Simulation summary

Within PBEsol ΔSCF on r2SCAN+rVV10 geometries, a Zr atom (in C5H5Zr; bonded to 5 C, and to 3 O of the surface) of the adsorbed product of the step O-H* + (O)2Zr(C5H5)(NMe2)* → (O)3Zr(C5H5)* + HNMe2 (earlier: ZrCp(NMe2)3 binds at O-H and loses NMe2 as HNMe2, then the grafted group loses NMe2 as HNMe2 to another O-H) on am-SiO₂ with a surface OH concentration of 4.1 per nm² (surface coverage 0.69 nm⁻²) (remark: not checked against measurements; one small patch, and a learned potential made the glass; the surface is metastable, as it has a lower form; the product may have lower forms; less sure for a transition metal in a compound) is found to have a core-electron binding-energy shift, Zr 3d5/2, relative to Zr bonded to 3 N and 5 C in ZrCp(NMe2)3 gas of 2.40 eV. A Zr atom (in C7H11NZr; bonded to N and 5 C, and to 3 O of the surface) of the adsorbed product of the step O-H* + O-Zr(C5H5)(NMe2)2* → (O)2Zr(C5H5)(NMe2)* + HNMe2 (earlier: ZrCp(NMe2)3 binds at O-H and loses NMe2 as HNMe2) on am-InGaZnO₄ with a surface OH concentration of 6.9 per nm² (surface coverage 0.86 nm⁻²) was studied in r2SCAN ΔSCF on r2SCAN+rVV10 geometries (remark: not checked against measurements; one small patch, and a learned potential made the glass; the surface is metastable, as it has a lower form; the product may have lower forms; less sure for a transition metal in a compound), where its core-electron binding-energy shift, Zr 3d5/2, relative to Zr bonded to 3 N and 5 C in ZrCp(NMe2)3 gas equals 0.80 eV, its initial-state part of the Zr 3d5/2 shift (relative to Zr bonded to 3 N and 5 C in gaseous ZrCp(NMe2)3) equals 1.49 eV and its final-state (screening) part of the Zr 3d5/2 shift (relative to Zr bonded to 3 N and 5 C in gaseous ZrCp(NMe2)3) equals -0.69 eV. A surface Zr atom (bonded to 6 O, and to O of the adsorbate; 1.4 Å below the adsorbate-free surface's top heavy atom; one of 2 alike) beside reacted dicobalt hexacarbonyl tert-butylacetylene (rearranged) on ZrO₂(1̄11) (monoclinic, clean surface) (surface coverage 0.75 nm⁻²) was studied in HSE06 ΔSCF on r2SCAN+rVV10 geometries (remark: its lab check passed, but had no case like this; other products may be lower; less sure for a transition metal in a compound), where its binding energy offset of the zirconium 3d5/2 photoemission peak from the substrate's own peak equals 0.11 eV. A Zr atom (in C9H17N2Zr; bonded to 2 N and 5 C, and to 2 O of the surface) of the adsorbed product of the step O-H* + ZrCp(NMe2)3 → O-Zr(C5H5)(NMe2)2* + HNMe2 on hydroxylated monoclinic HfO₂ (1̄11) facet with 2.3 terminal OH and 2.3 μ-OH groups per nm² (surface coverage 0.76 nm⁻²) was studied in r2SCAN ΔSCF on r2SCAN+rVV10 geometries (remark: not checked against measurements; the product may have lower forms; less sure for a transition metal in a compound), where its core-electron binding-energy shift, Zr 3d5/2, relative to Zr bonded to 3 N and 5 C in ZrCp(NMe2)3 gas equals 0.64 eV, its initial-state part of the Zr 3d5/2 shift (relative to Zr bonded to 3 N and 5 C in gaseous ZrCp(NMe2)3) equals 1.56 eV and its final-state (screening) part of the Zr 3d5/2 shift (relative to Zr bonded to 3 N and 5 C in gaseous ZrCp(NMe2)3) equals -0.92 eV. Within PBEsol ΔSCF on r2SCAN+rVV10 geometries, a Zr atom (in C9H17N2Zr; bonded to 2 N and 5 C, and to 2 Si and Ti of the surface) of reacted ZrCp(NMe2)3 (split into C9H17N2Zr (on Si and Ti) and C2H6N (on Ti)) on clean C54-TiSi₂(001) (surface coverage 0.64 nm⁻²) (remark: not checked against measurements; the thin slab distorts; the surface is metastable, as it has a lower form; other products may be lower; less sure for a transition metal in a compound) is found to have a core-level Zr 3d5/2 binding-energy shift (relative to Zr bonded to 3 N and 5 C in gaseous ZrCp(NMe2)3, after adding the adsorbate-free surface's work function) of -1.42 eV. Within HSE06 ΔSCF on r2SCAN+rVV10 geometries, a Zr atom (bonded to 4 Cl, and to O of the surface) of intact adsorbed ZrCl4 on OH- and NH-covered beta-phase Si₃N₄(0001) (6.0 and 6.0 per nm², respectively) (surface coverage 0.67 nm⁻²) (remark: not checked against measurements; the surface is metastable, as it has a lower form; a bond of the surface opens; less sure for a transition metal in a compound) is found to have a XPS chemical shift of Zr 3d5/2 vs. Zr bonded to 4 Cl in ZrCl₄(g) of -1.26 eV. Within HSE06 ΔSCF on r2SCAN+rVV10 geometries, a Zr atom (in C9H17N2Zr; bonded to 2 N and 5 C, and to 3 O of the surface) of the adsorbed product of the step O-H* + ZrCp(NMe2)3 → O-Zr(C5H5)(NMe2)2* + HNMe2 on (010)-oriented β-Ga₂O₃ with a hydroxylated surface (terminal OH: 5.8 × 10¹⁴ cm⁻², bridging OH: 5.8 × 10¹⁴ cm⁻²) (surface coverage 0.73 nm⁻²) (remark: not checked against measurements; the product may have lower forms; less sure for a transition metal in a compound) is found to have a core-electron binding-energy shift, Zr 3d5/2, relative to Zr bonded to 3 N and 5 C in ZrCp(NMe2)3 gas of 0.77 eV.